DFT results

O vacancy decorated with NH near the interface of amorphous HfO2 on amorphous InGaZn4O7, in the amorphous HfO2, 0.2 Å away from interface 1
functional: HSE06 hybrid DFT
remark: one site in one model; the passivant doesn't stay bonded at the defect; the defect moves or rebonds away from this site; a nearby site is lower; a lower state of another sort isn't counted; includes a wider rearrangement of the stack; this method missed its lab check
transition level above valence band of amorphous InGaZn4O7 (+5/+4): 1.08 eV

interstitial O near the interface of amorphous Al2O3 on amorphous InGaZn4O7, 4.4 Å into the amorphous Al2O3 from interface 1, bonded to 3 Al at charge +2, bonded to 4 Al at charge -2
functional: HSE06 hybrid DFT
remark: one site in one model; a metastable level; the glass itself may hold the carrier; this method missed its lab check
transition level above valence band of amorphous InGaZn4O7 (-1/-2): 0.82 eV
transition level below conduction band of amorphous InGaZn4O7 (-1/-2): 1.66 eV
transition level above valence band of amorphous Al2O3 (-1/-2): 0.79 eV
transition level below conduction band of amorphous Al2O3 (-1/-2): 4.65 eV